With DFT-PBEsol, we obtain for La on the Ba site in Ba₃NiO₄ (space group R3̄c) (1 in every 12 substituted) a substitution energy of -1.6 eV.
Calculations on N on the S site in Cu₂GeS₂Te (space group Imm2) (1 in every 10 substituted) with DFT-PBEsol yield a substitution energy of 1.9 eV.
Calculations on Ni on the Pt site (11-fold site) in Pt₅SnP (space group P4/mmm) (1 in every 20 substituted) with DFT-HSE06 yield a substitution energy of 0.1 eV.
Calculations on Si on the Ga site (site 1 of 2) in Mg₃Ga (space group R3̄m) (1 in every 8 substituted) with PET-OMat-S (machine-learned potential) yield a substitution energy of 0.4 eV.
With DFT (LDA), we obtain for Cl on the O site in La₅Si₃O (space group P6₃/mcm) (1 in every 4 substituted) (remark: doubtful: it includes the strain energy of another functional's geometry) a substitution energy of 2.7 eV.
With AM05, we obtain for Y substituting for Ba in Ba2Au3SnSb4 (space group C222) (1 in 6) (remark: doubtful: it includes the strain energy of another functional's geometry) a substitution energy of 1.2 eV.
With BEEF-vdW, we obtain for La on the Mo site in tetragonal molybdenum digermanide (1 in every 9 substituted) a substitution energy of 1.9 eV.
Calculations on Ag on the Au site (next to 2 Au, 2 In and 6 Ni) in Ni₂Au₂In (space group C2/c) (1 in every 12 substituted) with DFT-r2SCAN yield a substitution energy of 0.4 eV.
With PET-OMat-S (machine-learned potential), we obtain for Ga on the Au site in Ni₃AuC (space group Pm3̄m) (1 in every 8 substituted) a substitution energy of -1.3 eV.
With r2SCAN+D3(BJ)+SOC, we obtain for As on the Te site (3-fold site) in BaYAgTe₃ (space group Cmcm) (1 in every 18 substituted) (remark: doubtful: it includes the strain energy of another functional's geometry) a substitution energy of 1.5 eV.
Calculations on C on the Si site in Sr₂AgGeSi₂ (space group Fmmm) (1 in every 8 substituted) with PET-OMAD-S (machine-learned potential) yield a substitution energy of 2.4 eV.
With DFT-HSE06, we obtain for P on the Se site (site 3 of 3) in In₆GaTe₄Se₃ (space group Cm) (1 in every 9 substituted) a substitution energy of 0.8 eV.
With PET-OMAD-S (machine-learned potential), we obtain for Re substituting for Al in A15 Nb3Al (space group Pm-3n) (1 in 8) a substitution energy of 0.0 eV.
With WC, we obtain for Cr substituting for Co in CoPtF6 (space group R-3) (1 in 4) (remark: doubtful: it includes the strain energy of another functional's geometry) a substitution energy of -2.6 eV.
Calculations on Y on the In site in φ-AgIn₂ (1 in every 16 substituted) with PET-MAD-S 1.6 (machine-learned potential) yield a substitution energy of -1.5 eV.
Calculations on Br on the Cl site (2-fold site) in potassium manganese trichloride (KMnCl₃) (space group I4/mcm) (1 in every 24 substituted) with r2SCAN+rVV10 yield a substitution energy of 0.4 eV.
With OFR2, we obtain for Ga substituting for Pt in BaPtCu (space group P-6m2) (1 in 8) (remark: doubtful: it includes the strain energy of another functional's geometry) a substitution energy of 0.6 eV.
Calculations on Ni on the Pd site (next to 2 Ga, 2 In and 7 Pd) in Pd₈InGa₂ (space group Immm) (1 in every 24 substituted) with DFT-r2SCAN yield a substitution energy of 0.8 eV.
With r2SCAN+SOC, we obtain for As on the P site (next to 2 P and 2 W) in WP₄ (space group C2/c) (1 in every 24 substituted) (remark: doubtful: it includes the strain energy of another functional's geometry) a substitution energy of 0.6 eV.
Calculations on K on the Lu site in scheelite lutetium vanadate (1 in every 8 substituted) with DFT-PBEsol yield a substitution energy of 9.3 eV.
Calculations on Ag on the Zr site in WC-type zirconium monotelluride (1 in every 18 substituted) with DFT-PBEsol yield a substitution energy of 3.0 eV.
With DFT-r2SCAN, we obtain for Au on the Pb site (site 2 of 2) in ordered PbZr₀.₅Ti₀.₅O₃ (space group R3m) (1 in every 8 substituted) a substitution energy of 4.3 eV.
Calculations on B on the C site (next to 2 Hf and 4 Ta) in tetratantalum hafnium pentacarbide (HfTa₄C₅) (space group I4/m) (1 in every 15 substituted) with DFT-PBEsol yield a substitution energy of 0.4 eV.
With PET-OMAD-S (machine-learned potential), we obtain for Li on the Mg site in MgAu₃Cu (space group C2/c) (1 in every 6 substituted) a substitution energy of 0.2 eV.